Simulation summary

gas-phase dissociation CF3CH=CHF → CF3 + CHF=CH, parent molecule: (E)-1,3,3,3-tetrafluoropropene by ωB97M-V//ωB97X-D3(BJ) (remark: not checked against measurements) → 0 K bond dissociation energy 4.84 eV
the reaction SiH2CH3* → CH3* + SiH2* on Si-terminated tetragonal WSi2(112) by optB88-vdW//rev-vdW-DF2 (remark: not checked against measurements) → surface reaction energy ΔE, each adsorbate in its own cell -0.36 eV